ordered Hf0.5Zr0.5O2 (Pc), Co_Hf defect, polar orthorhombic phase, Hf and Zr in alternate (001) planes, charge -1, spin 2, about C1 symmetry, nucleus: O with 1 Hf at 2.10 Å, 2 Zr at 2.11 to 2.23 Å and 1 Co at 2.22 Å, 2.22 Å from the atom with the most spin; HSE06 hybrid DFT; ¹⁷O HFC principal value A_ii (lowest in magnitude): -5.21 MHz; ¹⁷O principal hyperfine coupling constant (middle by magnitude): -5.93 MHz; largest-magnitude principal value of the ¹⁷O hyperfine tensor: -16.4 MHz; core-polarisation term of the isotropic ¹⁷O HFCC: 2.69 MHz